Calculated properties

Ta2W2Mo in R-3m, V substituting for W, 1 in 14 by SevenNet-l3i5 (machine-learned potential) -> ΔE_sub 0.24 eV